Simulation summary

According to r2SCAN, hexagonal La$_{12}$PdAuIn$_{4}$ (space group P$\bar{6}$2m) (remark: doubtful: the cell and its end members may not have kept one structure) has an enthalpy of mixing ΔH$_{mix}$ from the P$\bar{6}$2m end members La$_{6}$PdIn$_{2}$ and La$_{6}$AuIn$_{2}$ of -5.295 meV per atom.